LAK on r2SCAN geometries gives an O atom (bonded to 1 In, 1 Ga and 1 Zn; 3.41 Å from the defect) at interstitial H (charge +1; as a hydroxyl; nearest metals Ga at 2.4 Å, Zn at 2.4 Å, Zn at 2.6 Å, Zn at 2.9 Å and Zn at 3.2 Å) in a-InGaZnO4 (cooling rate 270 K/ps) (remark: such values missed their lab check; a learned potential made the glass) a C_Q(¹⁷O) of 4.26 MHz.